bare Mo(110) against β-Si$_3$N$_4$(0001) with OH and NH densities of 6.0 and 6.0 nm⁻², initial uptake of MoCl5 after the inhibitor butanal (100 Pa; a full layer wherever it stays), partial pressure of the precursor: 10 Pa / transition-state theory on rev-vdW-DF2//r2SCAN+rVV10 (no better than guessing on published processes) (remark: this method missed its lab check on sticking probabilities; first steps on ideal surfaces, not a film's selectivity; the limits are for a further step that takes 1 s or no time; the slab has a lower form; this approach missed its lab check on selectivity; uptake on Mo(110) is rough; uptake on hydroxylated Si3N4 may be too high) / lower limit of log10 of the uptake rate on Mo(110) over that on hydroxylated Si3N4 (400 °C): -3.0 / lower limit of log10 of the uptake rate on Mo(110) over that on hydroxylated Si3N4 (550 °C): -5.0 / upper limit of log10 of the uptake rate on Mo(110) over that on hydroxylated Si3N4 (400 °C): 0.7 / upper limit of log10 of the uptake rate on Mo(110) over that on hydroxylated Si3N4 (550 °C): 0.5